Simulation summary

We ran MS2 on Mo3 Ru5 (P-6m2) and found that its DOS within ~0.2 eV of EF is 0.895 states/eV per atom.
When Al3 Ga1 Ti2 (R-3m) is calculated with PET-MAD-S 1.6 (machine-learned potential) (remark: without LO-TO splitting), the highest-frequency Γ mode without LO–TO splitting is 554 1/cm.
We ran PET-OMAD-S (machine-learned potential) on Mo1 Pt3 Ru3 Ta1 (P-6m2) and found that its bulk modulus B0 is 292 GPa.
When Ba1 Br1 Cl1 (R-3m) is calculated with optB88-vdW, the frequency of the lowest Γ-point optical mode (negative values denote imaginary frequencies) is 44.95 1/cm.
When Mg2In2IBr3Cl2 (Fmmm) is calculated with TPSSh (remark: doubtful: the cell and its end members may not have kept one structure), the mixing enthalpy with respect to P4/mmm MgInBr2Cl and P4/mmm MgInI2Cl is 6.568 meV atom⁻¹.
We ran v2-sregTM on Ga3 Ir2 Pd1 (P4/mmm) and found that its calculated electronic band gap is 0.00 eV.
We ran PET-OMat-S (machine-learned potential) on Si2 Ta1 Zr2 (P4/mbm) and found that its elastic constant C44 is 108.0 GPa, its polycrystalline Poisson's ratio ν (Hill average) is 0.241, its polycrystalline longitudinal sound velocity is 5.973 km s⁻¹, its polycrystalline shear wave velocity is 3.487 km s⁻¹ and its Debye temperature derived from elastic moduli is 441.7 K.
When BeZn3Te4 (P-43m) is calculated with r²SCAN (remark: without LO-TO splitting), the highest-frequency Γ mode without LO–TO splitting is 410 1/cm.